Calculated properties

1. YTiN (P4/nmm): r2SCAN meta-GGA density 5.17 g/cm³, energy above competing phases 109 meV/atom, cohesive energy 5.80 eV/atom, states at Fermi level 0.72 per eV per atom
2. orthorhombic Ti₂Mo₃Al₅ (Cmmm): r2SCAN meta-GGA density 5.57 g/cm³, energy above competing phases 160 meV/atom, cohesive energy 4.65 eV/atom, states at Fermi level 0.64 per eV per atom
3. S (I41/acd): r2SCAN+D4 density 2.02 g/cm³, energy above competing phases 51 meV/atom; vs measured: S (rhombic α, Fddd): density 2.07 g/cm³ (293 K)
4. hexagonal WRe₃C₄ (P6̄m2): r2SCAN meta-GGA density 16.28 g/cm³, cohesive energy 7.54 eV/atom, states at Fermi level 0.31 per eV per atom
5. monoclinic Cu₂FeF₆ (P2₁/c): r2SCAN+U density 4.73 g/cm³, energy above competing phases 30 meV/atom
6. hexagonal Ti₄Mn₂AlC₅ (P6₃/mmc): r2SCAN meta-GGA density 5.07 g/cm³, energy above competing phases 2 meV/atom, cohesive energy 6.29 eV/atom, states at Fermi level 0.23 per eV per atom
7. tetragonal V₃O₄ (I4₁md): r2SCAN meta-GGA density 4.80 g/cm³, energy above competing phases 5 meV/atom
8. rhombohedral Fr₂NiFeO₄ (R3̄): r2SCAN+U density 6.85 g/cm³, energy above competing phases 41 meV/atom
9. monoclinic Y₇Ge (P2₁/c), spin polarisation off: r2SCAN meta-GGA density 4.59 g/cm³, cohesive energy 4.31 eV/atom, states at Fermi level 1.755 per eV per atom
10. monoclinic K₂AgMg₄Ga₄NOF₂₄ (Pm): r2SCAN meta-GGA density 3.27 g/cm³, energy above competing phases 20 meV/atom, cohesive energy 4.34 eV/atom
11. tetragonal Li₂CoSn₅ (I4̄2d): r2SCAN meta-GGA density 5.60 g/cm³, energy above competing phases 171 meV/atom, cohesive energy 3.02 eV/atom, states at Fermi level 0.13 per eV per atom
12. orthorhombic W₂MnCoB₂ (Pmn2₁): r2SCAN meta-GGA density 13.39 g/cm³, energy above competing phases 51 meV/atom, cohesive energy 6.39 eV/atom, states at Fermi level 0.36 per eV per atom